Computed values

GGA-PBEsol run on hydroxylated α-Al2O3(0001), with 15.3 bridging OH per nm², band of the rock of CH3 bonded to Si (mixed with the bend of OH bonded to two Al; the highest in wavenumber of 3 such; 4 modes per cell) at the reacting site after the step O-H* + SiMe3(NMe2) → O-SiMe3* + HNMe2, 1.4 nm² cell (remark: not checked against measurements; the product may have lower forms) finished: IR intensity per cell from the dynamic dipole normal to the surface = 40 km/mol
GGA-PBEsol run on Si(110) surface with all other sites capped by H, band of the bend of SiH bonded to three Si (the lower in wavenumber of 2 such; 2 modes per cell) at the reacting site after the step Si2H6(g) → SiH3* + SiH3* (at two bonded surface atoms (bare Ge and bare Ge)), lateral cell size 1.3 nm² (remark: not checked against measurements; the product may have lower forms) finished: IR intensity per cell from the dynamic dipole normal to the surface = 0.7 km/mol